Simulation summary

crystal; case; theory; remark; result
elementary step SiH3Cl* → SiH3* + Cl* on the Cl-precovered (8.9 per nm²) Si-terminated Mo3Si(110) surface; 1.35 nm² surface supercell; harmonic transition-state theory on RPBE//rev-vdW-DF2; "the saddle has no imaginary mode on a rigid slab; the layer rearranges into a higher form than its reference, and a lower one may exist; DFT didn't follow the whole path"; "log10 of the rate constant of the forward reaction in s⁻¹ at 200 °C -33.8; log10 of the rate constant of the forward reaction in s⁻¹ at 300 °C -26.2; log10 of the rate constant of the forward reaction in s⁻¹ at 400 °C -20.8; log10 γ (reaction probability per gas-phase collision with the surface, no blocking by the layer, 300 °C) -42.0"
amorphous In-Zn oxide (In:Zn = 2:1); "O atom (bonded to 3 In; 3.95 Å from the defect) at an O vacancy holding one H (charge -1; as H on metal; the missing O was bonded to 4 In; nearest metals In at 2.0 Å, In at 2.2 Å, In at 2.3 Å, In at 2.6 Å and Zn at 3.5 Å)"; LAK on r²SCAN geometries; "such values missed their lab check; a learned potential made the glass; it may ionize in a larger cell; metals trap two of the electrons, and in HSE06 such forms are almost never as stable as charge +1"; electric quadrupole coupling constant C_Q of the O-17 nucleus 3.71 MHz
F-terminated m-HfO2(-111) (18.3 F nm⁻²); "C atom (bonded to H, 2 C and Hf; one of 5 alike) of intact adsorbed HfCp(NMe2)3, at a coverage of 0.76/nm²"; r²SCAN+rVV10; "the surface is metastable, as it has a lower form; a bond of the surface opens"; "r(C-H) 1.08 Å; bonded C–C distance 1.41 Å; r(C-Hf) 2.58 Å; height relative to the topmost heavy atom of the surface before adsorption 2.1 Å"
amorphous SiC:H with a hydrogen content of 42 at.% (simulation cell Si40C44H60); reaction Si-Si + CH3OH → Si-OCH3 + H-Si of one molecule with one Si-Si bond, final state, representative 2.38 Å Si–Si bond, attacked Si with 3 C + 1 Si neighbours, leaving Si with 3 C + 1 Si neighbours at 97°, 109°, 115° to the bond; r²SCAN+rVV10; "the glass is a bond-switching model; other bonds change too"; "atoms-in-molecules (AIM) charge on the Si undergoing attack 2.84 e; q_Bader(leaving Si) 2.72 e; net atomic charge of the molecule's O from Bader analysis -1.37 e; net atomic charge of the transferred H from Bader analysis -0.75 e"